DFT results

LiBO2 (Cmc21), (110) surface
functional: DFT-r2SCAN
γ_surf: 0.28 J/m^2